Compound  Space group  System  Theory  Remark  Result
CuGeO<sub>3</sub>  R-3, no. 148  vacancy-mediated copper self-diffusion, ion charge: 2, path: the easiest  r2SCAN on a learned potential's paths  -  migration barrier 1.94 eV
Nb<sub>2</sub>O<sub>5</sub>  P1, no. 1  carbon replacing oxygen (C<sub>O</sub>), site 1a at 0.44 0.32 0.56  hybrid DFT (HSE06)  -  transition level ε(1+/2+) measured from the VBM 1.34 eV; transition level ε(1+/2+) measured down from the CBM 1.71 eV; transition level ε(2-/1-) measured from the VBM 1.73 eV; transition level ε(2-/1-) measured down from the CBM 1.32 eV
chalcopyrite ZnSiN<sub>2</sub>(102) surface  -  outermost layer N, subsurface Zn<sub>2</sub>Si<sub>2</sub>N<sub>2</sub>, from the bulk band edges  hybrid DFT (HSE06)  -  IP 7.17 eV
ZrSi2O6  C2/c  Zr on Si's site, in the growth that favours it most  r2SCAN with HSE06 band edges  -  formation energy (E<sub>F</sub> = E<sub>g</sub>/2) 2.03 eV
LuNi0.5Mn0.5O3  Pnma  random alloy  r2SCAN+U  -  mean magnitude of m<sub>s</sub>(Mn) inside atomic spheres 2.72 Bohr magnetons; mean magnitude of m<sub>s</sub>(Ni) inside atomic spheres 1.61 Bohr magnetons
maricite-type VMgAgO<sub>4</sub>  -  vanadium vacancy (Vac<sub>V</sub>)  hybrid DFT (HSE06)  further charges may be stable  transition level ε(5-/4-) measured from the VBM 2.90 eV; transition level ε(5-/4-) measured down from the CBM 0.91 eV
PtRuY<sub>2</sub>(102) surface  P4/mmm, no. 123  outermost layer PtRuY2, subsurface PtRuY2  DFT (r2SCAN)  -  specific surface energy 1.53 J/m2
eta-Sn<sub>4</sub>Au  Ccce, no. 68  dilute Rh impurity  DFT (r2SCAN)  it replaces Au; with a chemical potential of -0.29 eV for the replaced atom  ΔH<sub>sol</sub> (elemental solute reference) -1.56 eV